First-principles data

1. CsLiMgS2 (I-4m2), neutral Li vacancy, 25-atom cell, from the pure elements: PET-OMat-S (machine-learned potential) formation enthalpy 2.97 eV
2. triclinic Sn₄Mg₂Sr (P1̄, no. 2), neutral magnesium vacancy defect, 28-atom cell, from the pure elements: HSE (remark: doubtful: it includes the strain energy of another functional's geometry) formation enthalpy 0.59 eV